Simulation summary

Task: estimate the HSE06 result for Na2GeS3 (P21/c).
Answer: lattice thermal conductivity in its best direction at 300 K by the Boltzmann equation in HSE06 1.02 W/(m K)

Task: estimate the r²SCAN result for double perovskite Ba2YSbO6 (Fm-3m).
Answer: shear modulus 86 GPa and Young's modulus 216 GPa

Task: estimate the isotropic Eliashberg theory in r2SCAN result for LuNb2B4 (Immm).
Answer: superconducting temperature by isotropic Eliashberg theory in r2SCAN 0.0 K

Task: estimate the r²SCAN result for BaAgS2O8 (C2/m).
Answer: net moment 0.00 μB/atom

Task: estimate the derived from AMSET without the carriers' screening of phonons (r2SCAN's bands fitted to HSE06's, with spin-orbit coupling), and from the phonons' Boltzmann equation (r2SCAN+rVV10) result for CdSbS2Br (C2/m).
Answer: peak figure of merit with holes at 600 K for the lattice scaled from 300 K 0.358

Q: What does r²SCAN give for the (011) surface of GaSiO3 (P1)?
A: The surface energy is 0.49 J/m2.

Q: What does r2SCAN's bands fitted to HSE06's (with spin-orbit coupling) give for BeCdSe2 (Pna21)?
A: The band gap of the bands used, in HSE06 with spin-orbit coupling is 2.73 eV.

Task: estimate the r²SCAN result for GdTaB4 (Pbam).
Answer: energy of formation -0.66 eV/atom